Calculated properties

polar Pca2₁ phase of ZrO2 with 6.25 cat.% Ca and compensating vacancies on 3.12% of O sites, film orientation (111), biaxial strain 0%, alloy model: one Zr30Ca2O62 SQS, domain state: single, tensor axes: 1 = long axis, 3 = P direction from the fluorite reference by r2SCAN (remark: not checked against measurements; the polar phase is strongly distorted) → elastic constant C44 69 GPa, elastic constant C55 56 GPa, elastic constant C66 80 GPa
additional Ni atom in phosphosilicate glass (PSG) containing one P atom for every eight Si atoms, in charge state 0, mean value across supercells by r2SCAN (remark: the glass is a bond-switching model) → Bader charge of Ni (at the start of migration) 0.72 e, net spin moment (at the start of migration) 0.7 μB, distance from Ni to its nearest atom (at the start of migration) 1.84 Å, strain energy of the glass (at the start of migration) 4.91 eV